Computed values

## TaP (I41md), free-standing 0.57 nm thick (001) film, 4 atomic layers, unlike faces with the top one Ta-terminated, with 9 N atoms/nm² adsorbed in an ordered layer on the top face, 300 K, current along the less conductive in-plane <100> axis
r²SCAN results
remark: not checked against measurements
ballistic electrical conductance per unit transverse length: 4.98 G₀/nm
Sharvin conductance per unit cross section G$_{Sh}$/A: 0.677 ×10¹⁵ S/m²
ballistic conductance per unit area relative to bulk: 13.3
conductivity ratio σ/σ$_{bulk}$ assuming equal, constant relaxation times: 7.87

## AbC/AbC-stacked PtSSe over ZrS$_{2}$ (Se, Pt and S planes from the bottom up), stacking sequence read from the bottom up, capital letters denote anions, lattice-matched by strain
optB86b-vdW results
remark: not checked against measurements; sensitive to the choice of valence shells
interlayer spacing d (between the facing atomic planes): 2.900 Å

## adsorbed cyclo-CCHCH$_{2}$CH$_{2}$CHCHCH$_{2}$CH on the (111) surface of platinum
rev-vdW-DF2 results
smallest bond length between C of the adsorbate and Pt of the surface: 2.05 Å
longest C-C bond length in the adsorbate: 1.53 Å

## gas-phase protolysis TiCpCl3 + N2H4 → Ti(NH2NH)CpCl2 + HCl
PBE0-D3(BJ)//ωB97X-D3(BJ) results
remark: the same calculation in ωB97M-V missed its lab check on transition metals' reaction enthalpies
Δ$_{r}$H(298 K): 16.4 kJ/mol

## aqueous conversion of [Cu(C6H8N3O2)(H2O)4]⁺ (octahedral, doublet, ligand bound by 1 amine N and 1 ring N, protonated at ring N) to [Cu(C6H8N3O2)(H2O)3]⁺ (square pyramidal, doublet, ligand bound by 1 amine N and 1 ring N, protonated at ring N), balanced by liquid water; ligand, in any protonation state: L-histidinate
ωB97M-V/SMD//B3LYP-D4 with no outer waters results
remark: not checked against measurements
standard Gibbs free energy change at 25 °C: 5.3 kJ/mol

## diamond cubic Si (Fd-3m), Bi on Si's site next to interstitial Cl, net spin 1 μB at charge +1 and 0 μB at charge 0
DD-r²SCAN results
remark: it has rearranged away from the named sites; one charge is never the lowest (negative U); the pair isn't bound at some charges; such values missed their lab check
vertical emission energy for radiative capture of an electron by the defect in charge state +1: 0.57 eV
vertical defect-to-conduction-band transition energy, initial charge 0: 0.83 eV
vertical PL energy, valence band hole captured by the defect at q = 0: 0.32 eV
optical ionization energy (vertical) for hole detrapping from charge +1: 0.57 eV

## a free-standing (-111) film of 6 cation layers cut from monoclinic (P21/c) Hf0.5Zr0.5O2, Hf and Zr in alternate planes, bare, doped with 1 Be for Hf and 1 O vacancy per 44 Å² cell, dopants in the middle layers
PBEsol on r²SCAN+rVV10 geometries results
remark: not checked against measurements
dopant solution energy per Be atom, wurtzite BeO consumed and monoclinic HfO$_{2}$ released: 2.975 eV per Be
absolute change on doping in the vacuum-level difference between the two faces: 0.32 eV

## wurtzite Al$_{0.67}$Sc$_{0.33}$N(0001) film sandwiched between Ti-terminated TiN(111) electrodes under short-circuit conditions, 8 cation planes thick, ordered alloy with zigzag chains of the rarer cation, rock-salt TiN strained to fit the film, abrupt single-domain model, with Pt in place of the metal of the electrode's first plane at its top interface, at the bottom electrode
LDA on r²SCAN+rVV10 geometries results
remark: the same calculation in r2SCAN+rVV10 missed its lab check; the electrode is strained by up to 5.6%; an electrode reconstructed; includes any change in the interface's bonding
change in the interfacial barrier E$_{C}$ − E$_{F}$ on ferroelectric switching (P away from minus toward the electrode): -0.87 eV

## Nb (Im$\bar{3}$m, #229), diffusion of interstitial Be
r²SCAN results
remark: not checked against measurements
highest saddle-point energy along the Be diffusion path relative to bulk Be: 2.23 eV

## monoclinic Ga$_{2}$O$_{3}$, substitutional Mo on the Ga site, at the Ga site with 6 O neighbors (average distance 2.00 Å), spin moment 1 μB in the +2 charge state and 2 μB in the +1 charge state
DD-r²SCAN results
ε(+1/+2) − E$_{v}$: 2.51 eV
E$_{c}$ − ε(+1/+2): 3.03 eV

## ring-opening reaction of cyclo[C(O)CCCHCHCH]* to adsorbed CCCHCHCHCO over Ir(100)
harmonic transition-state theory on r²SCAN+rVV10//rev-vdW-DF2 results
remark: the same calculation in rev-vdW-DF2 missed its lab check on barriers
base-10 logarithm of the forward reaction rate constant in s⁻¹ at 200 °C: 5.2
base-10 logarithm of the forward reaction rate constant in s⁻¹ at 300 °C: 6.6
base-10 logarithm of the forward reaction rate constant in s⁻¹ at 400 °C: 7.6
log10(k_−1/s⁻¹), reverse step, T = 300 °C: -1.4

## bare C54-TiSi2(001), Cl atom (bonded to Ti of the surface) of reacted SiH3Cl (split into SiH3 (on Si and Ti) and Cl (on Ti)), coverage 0.64 per nm²
RPBE ΔSCF on r²SCAN+rVV10 geometries results
remark: not checked against measurements; the thin slab distorts; the surface is metastable, as it has a lower form; other products may be lower
BE(Cl 2p3/2) + Φ(adsorbate-free surface) − BE(Cl 2p3/2, Cl bonded to Si in SiH$_{3}$Cl gas): -4.52 eV